DFT results

We ran DFT-r2SCAN on Bi substituting for Sn in HfSnS2Se2 (P3m1) (1 in 4) (remark: doubtful: the moment doesn't fit the electron count, so bands are partly filled on this k-mesh) and found that its total magnetic moment per cell is 0.556 μ_B and its maximum site-projected spin moment is 0.050 μ_B.
We ran DFT-r2SCAN on a neutral Si monovacancy (V_Si) (site 4 of 5) in ordered Ge0.5Si2.5N4 (No. 6) (28-atom cell) and found that its total magnetic moment per cell is 4 μ_B and its maximum site-projected spin moment is 0.675 μ_B.
When substitutional N on the O site (N_O) (site 2 of 4) in HfSi3O8 (No. 10) (12.5% N) is calculated with DFT-PBEsol, the total magnetic moment per cell is 1 μ_B and the maximum site-projected spin moment is 0.365 μ_B.
We ran revPBE on a neutral F vacancy (site 2 of 3) in InBF4 (Pnma) (24-atom cell) and found that its total magnetic moment per cell is 1 μ_B and its maximum site-projected spin moment is 0.108 μ_B.
When a substitutional B dopant (B_C) in a sheet of C (3.12% B) is calculated with DFT-HSE06, the total magnetic moment per cell is 1 μ_B and the maximum site-projected spin moment is 0.065 μ_B.
We ran DFT-HSE06 on a neutral Ge-on-In antisite (Ge_In) (site 2 of 3) in GeIn3SbSe7 (No. 156) (36-atom cell) (remark: doubtful) and found that its total magnetic moment per cell is 1 μ_B.
We ran DFT-r2SCAN on substitutional Bi on the Ti site (Bi_Ti) in BaSrTiZrO6 (No. 216) (1 in 4) (remark: doubtful) and found that its total magnetic moment per cell is 0.474 μ_B and its maximum site-projected spin moment is 0.085 μ_B.
When substitutional As on the S site (As_S) (site 1 of 4) in HfSnS4 (No. 156) (1 in 16) is calculated with r²SCAN+rVV10 (remark: doubtful: the moment doesn't fit the electron count, so bands are partly filled on this k-mesh), the total magnetic moment per cell is 0.556 μ_B and the maximum site-projected spin moment is 0.132 μ_B.
When substitutional Se on the Cl site (Se_Cl) (site 1 of 2) in ordered NaCl0.75Br0.25 (No. 71) (under -0.75% of biaxial strain in the (100) plane, 16.7% Se) is calculated with r²SCAN+rVV10, the total magnetic moment per cell is 1 μ_B and the maximum site-projected spin moment is 0.495 μ_B.
When a neutral In monovacancy (V_In) (site 2 of 2) in InGaAlN3 (No. 156) (36-atom cell) is calculated with DFT (LDA) (remark: doubtful: the moment doesn't fit the electron count, so bands are partly filled on this k-mesh), the total magnetic moment per cell is 2.066 μ_B and the maximum site-projected spin moment is 0.741 μ_B.
When substitutional Mg on the Zn site (Mg_Zn) in MnZnS2 (No. 8) (1 in 8) is calculated with DFT-r2SCAN, the total magnetic moment per cell is 0.000 μ_B and the maximum site-projected spin moment is 4.098 μ_B.
We ran optB88-vdW on substitutional Hg on the Ga site (Hg_Ga) in Ga2AlN3 (No. 44) (1 in 10) and found that its total magnetic moment per cell is 0.953 μ_B and its maximum site-projected spin moment is 0.140 μ_B.
We ran DFT-PBE on a neutral Ti monovacancy (V_Ti) (site 1 of 2) in Ti2Pt2GeSi (No. 115) (under -0.75% of biaxial strain in the (001) plane, 48-atom cell) (remark: doubtful) and found that its total magnetic moment per cell is 1.945 μ_B.
When a neutral Hf monovacancy (V_Hf) in HfSiO4 (No. 216) (24-atom cell) is calculated with AM05, the total magnetic moment per cell is 4 μ_B and the maximum site-projected spin moment is 0.832 μ_B.
We ran PBE0 on Te substituting for Sb in CsHgSb (P63/mmc) (1 in 8) (remark: doubtful) and found that its total magnetic moment per cell is 1 μ_B.
When a neutral Ge monovacancy (V_Ge) (site 5 of 6) in SnSi5Ge6 (No. 156) (48-atom cell) is calculated with DFT (LDA) (remark: doubtful: the moment doesn't fit the electron count, so bands are partly filled on this k-mesh), the total magnetic moment per cell is 1.526 μ_B and the maximum site-projected spin moment is 0.134 μ_B.
We ran DFT-r2SCAN on a neutral N monovacancy (V_N) in ordered Ga0.5Sc0.5N (No. 115) (32-atom cell) (remark: doubtful) and found that its total magnetic moment per cell is 1 μ_B.
We ran DFT-PBEsol on substitutional Fe on the Ga site (Fe_Ga) in GaN (1 in 24) and found that its total magnetic moment per cell is 5 μ_B and its maximum site-projected spin moment is 3.400 μ_B.
When a neutral P interstitial in wurtzite InP (P63mc) (36-atom cell) is calculated with DFT-HSE06, the total magnetic moment per cell is 1 μ_B and the maximum site-projected spin moment is 0.174 μ_B.
When substitutional N on the O site (N_O) (site 1 of 3) in Ta2O5 (No. 65) (20% N) is calculated with TPSS, the total magnetic moment per cell is 1 μ_B and the maximum site-projected spin moment is 0.690 μ_B.
We ran DFT-PBEsol on a neutral Mg monovacancy (V_Mg) (site 2 of 2) in ordered Mg0.75Zn0.25O (No. 166) (32-atom cell) (remark: doubtful: the moment doesn't fit the electron count, so bands are partly filled on this k-mesh) and found that its total magnetic moment per cell is 1.842 μ_B and its maximum site-projected spin moment is 0.181 μ_B.
We ran r²SCAN+rVV10 on As substituting for Se in Mg2CdSe2S (Cmc21) (25% As) and found that its total magnetic moment per cell is 1 μ_B and its maximum site-projected spin moment is 0.329 μ_B.
We ran optB88-vdW on substitutional As on the Se site (As_Se) (site 5 of 7) in ordered SnS0.25Se1.75 (No. 156) (1 in 21) (remark: doubtful) and found that its total magnetic moment per cell is 0.002 μ_B and its maximum site-projected spin moment is 0.001 μ_B.
When a neutral H monovacancy (V_H) in Li2PtH4 (No. 139) (28-atom cell) is calculated with DFT-PBE, the total magnetic moment per cell is 1 μ_B and the maximum site-projected spin moment is 0.269 μ_B.